When an O atom (neighbours Ga at 1.84 Å (which has 3 O), Ga at 1.85 Å (4 O), Zn at 2.13 Å (4 O); 3.32 Å from the defect) at an O vacancy (charge +1; the missing O was bonded to 2 Ga and 1 Zn; nearest metals Ga at 1.8 Å, Zn at 2.1 Å, Ga at 2.7 Å, Zn at 3.1 Å and Zn at 3.6 Å) in low-density amorphous structure of InGaZnO₄ at 5.24 grams per cubic centimetre is calculated with DFT (r2SCAN) (remark: a learned potential made the glass; this form is never the stable one in HSE06), the s-orbital spin population in the atom's PAW sphere is 0.005 electrons and the p spin population ρ_p inside the atom's PAW sphere is 0.050 electrons. We ran optB88-vdW//rev-vdW-DF2 on the reaction Al(CH3)2* + RhCl(CO)2* → Al(CH3)2Cl* + Rh(CO)2* on Rh(211) (remark: this method puts whole depositions too far uphill) and found that its ΔE of reaction with adsorbates at infinite separation is -0.10 eV. When a surface O atom (bonded to H and Si, and to Ga of the adsorbate; donating an H bond to O; 0.2 Å below the adsorbate-free surface's top heavy atom) beside intact adsorbed GaMe3 on α-quartz SiO2(0001) with 9.7 geminal silanols per nm² (coverage 0.70 per nm²) is calculated with r2SCAN on r2SCAN+rVV10 geometries, the Bader atomic charge q(O) in the electronic ground state is -1.51 e and the final-state Bader charge of O, including the core-hole charge is -0.91 e. We ran PBE0-D3(BJ)//ωB97X-D3(BJ) on the gas-phase dissociative ionization e⁻ + GaMe(OSiH3) → Ga(OSiH3)⁺ + CH3 + 2 e⁻ (remark: not checked against measurements) and found that its 0 K thermochemical limit for the reaction is 10.36 eV. When a Zn atom (bonded to 5 O; to 3 O without the defect; 2.31 Å from the defect) at interstitial H (charge +1; as a hydroxyl; nearest metals Zn at 2.3 Å, Zn at 2.3 Å, In at 2.6 Å, In at 2.9 Å and In at 3.0 Å) in non-crystalline In–Ga–Zn oxide with [In]:[Ga]:[Zn] = 3:1:2 is calculated with HSE06 on r2SCAN geometries (remark: such values missed their lab check; a learned potential made the glass), the electric quadrupole interaction constant C_Q(⁶⁷Zn) is 31.3 MHz. When the reaction N2(g) → N2* (addition to dangling bonds; one N atom bonds to each site) at two neighbouring top atoms (bare Si and bare Si) on otherwise H-covered 4H-SiC(0001) (0.98 nm² cell) is calculated with transition-state theory on RPBE//r2SCAN+rVV10 (remark: r2SCAN+rVV10 missed its lab check on barriers; a spin crossing wasn't calculated; its electronic state is in doubt), the lg(r/s⁻¹) per free surface site, gas → TS, 1 Torr, 1100 °C is 2.6, the lg(r/s⁻¹) per free surface site, gas → TS, 1 Torr, 1350 °C is 2.8 and the lg(r/s⁻¹) per free surface site, gas → TS, 1 Torr, 1600 °C is 3.0. We ran optB88-vdW//rev-vdW-DF2 on the reaction Al(CH3CH(CH2)CH3)(Cp)* → Al(Cp)* + CH3CH(CH2)CH3* on Al-terminated RuAl(100) (remark: the same calculation in rev-vdW-DF2 missed its lab check; the saddle has no imaginary mode on a rigid slab) and found that its intrinsic activation energy of the surface step, from the adsorbed reactant is 0.68 eV. We ran RPBE ΔSCF on r2SCAN+rVV10 geometries on a C atom (in CHO2; bonded to H and 2 O) of reacted HCOOH (split into CHO2 (on Ta) and H (on N)) on distorted cubic TaN(100) without adsorbates (adsorbed at a surface density of 0.65 × 10¹⁴ per cm²) (remark: not checked against measurements; the thin slab distorts; the surface is metastable, as it has a lower form; the slab is probably too thin, so it may be 0.4 eV off; other products may be lower) and found that its ΔBE(C 1s) vs. C bonded to H and 2 O in HCOOH(g) (adsorbate-free surface work function added) is -4.92 eV. We ran r2SCAN+rVV10 on antipolar o-HfO₂ (Pbca) with 12.5% of cation sites occupied by Y and 12.5% by Nb (σ = 0, single SQS configuration, Hf₂₄Y₄Nb₄O₆₄) (remark: not checked against measurements) and found that its shortest edge length of the pseudo-cubic unit cell is 5.013 Å, its second-longest pseudocubic lattice parameter is 5.073 Å and its max(a_pc, b_pc, c_pc) is 5.233 Å. We ran HSE06 (relaxed in HSE06) on interstitial Cl in amorphous In-Ga-Zn oxide (In:Ga:Zn = 5:1:6) (at a site where it rests at charge -1 as a chloride ion, with Cl bonded to Ga at 2.56 Å, Zn at 2.61 Å, Zn at 2.75 Å, In at 2.87 Å, In at 2.97 Å, Fermi level at the conduction band minimum, against ½Cl2) (remark: a learned potential made the glass; not checked against measurements; one site in one model) and found that its ΔE_f (charge -1) is -0.62 eV. We ran DFT (r2SCAN) on an O atom (bonded to 1 In, 1 Ga and 1 Zn; 3.26 Å from the defect) at interstitial H (charge +1; as a hydroxyl; nearest metals Ga at 2.4 Å, Zn at 2.5 Å, Ga at 2.9 Å, In at 3.0 Å and In at 3.0 Å) in amorphous In-Ga-Zn oxide (In:Ga:Zn = 1:3:2) (remark: such values missed their lab check; a learned potential made the glass) and found that its ¹⁷O C_Q is 4.48 MHz and its quadrupolar asymmetry parameter η_Q is 0.15. We ran HSE06 on r2SCAN+rVV10 geometries on Al₀.₆₇Sc₀.₃₃N:Zn (layered hexagonal, planarity enforced, Zn = 12.5% of cations, compensating V_N = 4.17% of N sites) (σ = 0, single SQS configuration, Al₂₆Sc₁₆Zn₆N₄₆) (remark: not checked against measurements) and found that its ΔE vs. wurtzite (B4) is 44.6 meV per formula unit. When nitrogen on the oxygen site in bixbyite yttrium oxide (charge -1, C1 symmetry, local vibrational mode: the only one) is calculated with RPBE at r2SCAN's lattice (remark: its lab check passed, but had no case like this), the vibrational frequency in the harmonic approximation is 649 cm⁻¹. We ran ωB97M-V//ωB97X-D3(BJ) on gaseous Fe(CO)2(NO)2 (name: dicarbonyldinitrosyliron) (remark: spin-contaminated) and found that its N 2p character of the excess-electron orbital in the relaxed anion is 55 %, its O 2p character of the excess-electron orbital in the relaxed anion is 43 % and its √⟨r²⟩ of the excess-electron orbital at the anion's equilibrium structure is 2.3 Å. When the reaction SiHN(CH3)2* → N(CH3)2* + SiH* on Si-terminated CoSi2(111) is calculated with r2SCAN+rVV10//rev-vdW-DF2 (remark: not checked against measurements), the ΔE of reaction with adsorbates at infinite separation is -0.26 eV. When gaseous GaEt3(OMe2) is calculated with PBE0-D3(BJ), the permanent dipole moment is 3.44 D, the E_HOMO is -6.31 eV, the computed HOMO-LUMO energy gap is 5.96 eV, the ZPE correction to the electronic energy is 724.0 kJ mol⁻¹, the S°_298 is 555 J/(mol K) and the harmonic vibrational frequency of the most intense IR band is 3022 cm⁻¹.